First-principles data

| Formula | Space group | Method | Result |
|---|---|---|---|
| Tl<sub>2</sub>Ge<sub>3</sub>Br<sub>8</sub> | C2/m | r²SCAN+rVV10 | nearest neighbours (Ge–Br) 2.68 Å; nearest neighbours (Tl–Br) 3.26 Å |
| LaHBrCl | R3m | r²SCAN+rVV10 shifted to the HSE06 gap | onset of direct absorption at 1 per μm 5.25 eV; calculated onset above band gap 0.02 eV; onset of direct absorption at 10 per μm 5.40 eV; direct absorption at 589 nm 0.00 per μm; efficiency of an ideal solar cell 0.5 μm thick by direct absorption 0.0 % |
| Nb<sub>3</sub>Sr<sub>2</sub>CsO<sub>10</sub> | P4/mmm | r2SCAN | electron mass (in the ab plane) 0.30 m_e |
| SnFeF<sub>4</sub> | P-1 | r²SCAN+U | electron effective mass 0.65 m_e |
| V<sub>2</sub>Y<sub>2</sub>O<sub>7</sub> | P-1 | r²SCAN+U shifted to the HSE06 gap | calculated onset above band gap 0.09 eV; onset of direct absorption at 10 per μm 1.76 eV; efficiency of an ideal solar cell 0.5 μm thick by direct absorption 20.3 % |
| SnBa<sub>2</sub> | Fm-3m | r²SCAN shifted to the HSE06 gap | direct absorption at 589 nm 46 per μm; efficiency of an ideal solar cell 0.5 μm thick by direct absorption 13.9 % |
| K<sub>2</sub>RbBr<sub>3</sub> | Immm | r²SCAN+rVV10 shifted to the HSE06 gap | onset of direct absorption at 1 per μm 5.62 eV; calculated onset above band gap 0.01 eV; onset of direct absorption at 10 per μm 6.37 eV; direct absorption at 589 nm 0.00 per μm; efficiency of an ideal solar cell 0.5 μm thick by direct absorption 0.0 % |
| AlPd<sub>12</sub>Ti<sub>3</sub> | P4/mmm | r2SCAN | width of hyperbolic range 0.00 eV; mean interband ε2 from 800 to 2500 nm 33 |